Simulation summary

With HSE06, we obtain for interstitial titanium in silicon (Si) (charge +1, spin 3/2, about Td symmetry, nucleus: Ti with 10 Si at 2.47 to 2.77 Å, part of the defect and with the most spin) (remark: transition-metal guests' couplings missed their lab check; the orbital term is left out, and may be large) an axial ⁴⁷Ti hyperfine coupling b (A∥ = a + 2b) of 0.00 MHz.